Computed values

At the r²SCAN+rVV10 level, Ni(H<sub>2</sub>PO<sub>2</sub>)<sub>2</sub>·6H<sub>2</sub>O in C2/c shows a magnetic moment of 0.07 μ_B/atom.

At the r²SCAN+U level, Li<sub>2</sub>Cr<sub>3</sub>WO<sub>8</sub> in Cc shows a magnetic moment of 0.29 μ_B/atom.

At the DFT-r2SCAN level, CeRu4Sb12 (cerium ruthenium antimonide) in Im-3 shows a magnetic moment of 0.00 μ_B/atom.

According to DFT-r2SCAN, Ti<sub>6</sub>ZnBi<sub>2</sub> in P-62m has a magnetic moment of 0.00 μ_B/atom.

According to r²SCAN+U, Np2O2BrCl in P4mm has a magnetic moment of 1.33 μ_B/atom.

According to r²SCAN+rVV10, Ba<sub>3</sub>SrAs<sub>3</sub> in P2<sub>1</sub>3 has a magnetic moment of 0.03 μ_B/atom.

According to DFT-r2SCAN, Ac<sub>3</sub>Cu<sub>2</sub>RhO<sub>9</sub> in C2/m has a magnetic moment of 0.00 μ_B/atom.

According to DFT-r2SCAN, Ta<sub>3</sub>Co<sub>8</sub>Al in P3m1 has a magnetic moment of 1.05 μ_B/atom.

According to r²SCAN+U, Mg<sub>14</sub>CoVO<sub>16</sub> in P4/mmm has a magnetic moment of 0.00 μ_B/atom.

According to DFT-r2SCAN, KEuPd<sub>2</sub>F<sub>8</sub> in I422 has a magnetic moment of 0.50 μ_B/atom.

At the DFT-r2SCAN level, LiMoFeAl in F-43m shows a magnetic moment of 0.00 μ_B/atom.

According to r²SCAN+U+rVV10, FeSbO<sub>2</sub>Cl in P1 has a magnetic moment of 0.00 μ_B/atom.